GFN1-xTB (tight binding) gives 24R-silicon carbide (+2% biaxial strain parallel to (0001)) a hole effective mass (harmonic mean over directions) of 0.758 mₑ, an E(ε) − E(0) of 13.35 meV/atom and a mean in-plane normal stress in the tension-positive convention of 9.178 GPa. Experimentally, unstrained SiC (α, hexagonal, P63mc) has a hole mass of 1 m_e.
PBEsol predicts that hexagonal yttrium orthoaluminate has a hole effective mass (harmonic mean over directions) of 1.156 mₑ.
r2SCAN gives AgBiO2 (R-3m, rhombohedral) a hole effective mass (harmonic mean over directions) of 1.497 mₑ.
PBE gives lead zirconate (Amm2, orthorhombic) (-3% biaxial strain parallel to (001)) a hole effective mass (harmonic mean over directions) of 0.592 mₑ, an E(ε) − E(0) of 22.52 meV/atom and a mean in-plane normal stress in the tension-positive convention of -7.982 GPa.